DFT results

We ran PET-OMat-S (machine-learned potential) on LaO3Y [P3m1] (+1.2% biaxial strain in the (0001) plane) and found that its volume per atom is 15.4 Å³ per atom.